DFT results

V-Ru compound VRu3 (space group Pm-3m, #221) / SCAN / mean atomic volume: 13.1 Å³/atom
Ni3Sn-type Ti3In / AM05 / density of states N(E) averaged over approximately EF ± 0.2 eV: 0.995 states/eV per atom
LiCa2PO (space group P4/mmm) / PBEsol / θD from elastic constants: 594.5 K
Sc2SiTe (space group R-3m) / AM05 / formation energy from the elements: -0.97 eV atom⁻¹
LaBiO4 (space group C2/c) / PBEsol (remark: doubtful) / hole eff. mass (directional harmonic avg.): 2.221 m0
GePb2Te3 (space group P-3m1, #164), under 4 GPa / optB88-vdW / computed minimum vertical band gap: 0.605 eV
Ta-Au compound TaAu3 (space group P-6m2, #187) / PBEsol / electrical resistivity at 300 K: 13.2 μΩ-cm
Mg-In compound MgIn8 (space group I4/mmm, #139) / r2SCAN / bulk modulus B: 43 GPa
Ga7P2AsSb4 (space group R3m, #160) / r2SCAN / frequency of the lowest Γ-point optical mode (negative values denote imaginary frequencies): 31.01 1/cm / average κL at room temperature: 18.25 W/(m K) / κL (⊥ c, 300 K): 19.61 W/(m K) / directionally averaged lattice thermal conductivity at room temperature without isotope scattering: 18.63 W/(m K)
Zr2Zn2Al3In (space group Fmmm) / HSE06 / formation energy from the elements: -0.46 eV atom⁻¹
magnesium zirconium oxide Mg2Zr3O8 (space group C2/m, #12) / HSE06 (remark: without LO-TO splitting) / highest Γ-point phonon frequency: 675 1/cm
beryllium indium aluminum selenide BeInAlSe4 (space group I-4, #82) / MACE-MPA-0 (machine-learned potential) / formation energy from the elements: -0.73 eV atom⁻¹
BN (space group Fmm2, #42) / LDA / computed Eg: 3.26 eV; vs lab value: BN (hexagonal, P63/mmc): band gap = 5.8 eV (direct)
Ta2HfSi3C6 (space group P3m1, #156) / MACE-MPA-0 (machine-learned potential) / frequency of the lowest Γ-point optical mode (negative values denote imaginary frequencies): 36.70 1/cm
RbKCa2As2 (space group P4mm) / r2SCAN / volumetric mass density: 2.859 g/cm3 / average nearest-neighbor distance ⟨dNN⟩: 3.109 Å / a-axis length: 5.134 Å / unit-cell parameter c: 7.813 Å / average nearest-neighbor distance at the 4-coordinate As site: 2.960 Å
Ti3NbNi2 (space group P4/mmm) / BEEF-vdW / mean atomic volume: 15.0 Å³/atom